Calculated properties

- h-BN (P63/mmc), -2% biaxial strain in the (0001) plane: rev-vdW-DF2 strain energy per atom 25.78 meV atom⁻¹, mean in-plane stress σ_∥ (positive = tensile) -23.94 GPa
- BaFe2P2I2 (Immm), +1% uniaxial strain along [100]: MACE-MPA-0 (machine-learned potential) (remark: doubtful: it relaxed to a cell whose proportions differ from the given one's by over 8%) volume 30 Å3/atom
- Ta4WCN4 (P3m1): PET-OMat-S (machine-learned potential) lowest zone-center optical phonon frequency (negative if imaginary) 72.09 cm⁻¹
- CsInNb2O7 (P4/mmm): MACE-MPA-0 (machine-learned potential) heat of formation -2.2 eV per atom
- Zn2CdS2Se (P3m1): DFT-PBEsol volume 22 Å3/atom
- GeSi2 (I-4m2): DFT-PBEsol volume 21 Å3/atom
- Al3In2CuO8 (Cm): DFT-PBE volume 11 Å3/atom
- NaGeI3 (Pm-3m): WC calculated smallest valence-to-conduction band gap at the same k-point 0.316 eV
- cubic HfSrO3 (Pm-3m): GW (G₀W₀@PBE) calculated bandgap 5.4 eV [lab value: band gap 6.1 eV (cubic perovskite)]
- SnLiS3 (P4mm): MACE-MPA-0 (machine-learned potential) volume 24 Å3/atom
- Cr5Te8 (P-3m1), at 0.5 GPa: DFT-PBE ΔV/V -1.344 %
- t-HfO2: AM05 (remark: doubtful: it includes the strain energy of another functional's geometry) ΔE (vs. C2/m phase) -14.17 meV atom⁻¹